Calculated properties

formula & space group & case & method & remark & result \\
\hline
Ba$_2$SrSb$_2$ & #164 & - & DFT-PBEsol & doubtful: the gap is so narrow that the bands may be inverted & hole mass (harmonic mean over directions) 0.198 m_e \\
PbHgS$_2$ & #156 & - & DFT (LDA) & - & calculated smallest direct gap 0.591 eV \\
Cd$_6$PbTe$_7$ & #160 & - & vdW-DF-cx & - & hole mass (harmonic mean over directions) 0.313 m_e \\
CaPdAgGa & #160 & same cell size and shape as CaPdCuGa & DFT-PBEsol & - & density of states within about 0.2 eV of the Fermi level 0.471 states/eV per atom; mean Fermi velocity 7.196 10⁵ m/s; Drude plasma energy (mean over directions) 6.441 eV; Drude plasma energy (in the basal plane) 7.295 eV; Drude plasma energy (along c) 4.244 eV; resistivity times mean free path, ρλ (mean over directions) 10.21 10⁻¹⁶ Ω m² \\
Mo$_2$W$_3$C$_5$ & #38 & - & DFT-r2SCAN & - & formation energy -0.23 eV/atom \\
Lu2PdAg & P4/mmm & - & DFT-PBEsol & - & lowest optical phonon at the zone centre (negative if imaginary) 70.39 cm⁻¹ \\
Sc$_3$InN$_4$ & #221 & - & DFT-r2SCAN & - & volume 11.8 Å³/atom \\
Ag$_2$CdSiSe$_4$ & #121 & ε_[001] = -1%, uniaxial & DFT-PBEsol & without LO-TO splitting & highest zone-center phonon 398 cm-1 \\